crystal  system  functional  remark  ¹⁷O QCC (C_Q) [MHz]
amorphous InGaZnO4 generated with a cooling rate of 270 K/ps  O atom (bonded to 2 Ga and 2 Zn; 3.63 Å from the defect) at interstitial H (charge -1; as a hydroxyl; nearest metals Zn at 2.4 Å, Zn at 2.5 Å, In at 2.7 Å, In at 2.8 Å and Ga at 3.2 Å)  LAK on r²SCAN geometries  such values missed their lab check; a learned potential made the glass; metals trap two of the electrons, and in HSE06 such forms are almost never as stable as charge +1  -2.87